Q: What does r²SCAN give for Al substituting for Ge in SnGeSiN4 (Imma) (1 in 4)?
A: The lattice parameter a is 5.894 Å, the lattice parameter b is 5.895 Å, the lattice parameter c is 8.364 Å, the average nearest-neighbor distance at the 6-coordinate dopant site is 2.006 Å and the change in average atomic volume is -0.291 %.

Q: What does PBE+D3(BJ) give for an isolated sheet of ordered Sn0.75Ge0.25C?
A: The average in-plane Young's modulus of the sheet is 107.5 N/m.